First-principles data

Task: estimate the EAM (force field) result for Ti3Cu4 (No. 139) (under uniaxial strain of +1% in the [001] direction) (remark: doubtful: it relaxed to a cell whose proportions differ from the given one's by over 8%; without LO-TO splitting).
Answer: highest Γ-point phonon frequency 275 cm-1

Task: estimate the GAM result for ScSF (P4/nmm) (remark: without LO-TO splitting).
Answer: highest Γ-point phonon frequency 376 cm-1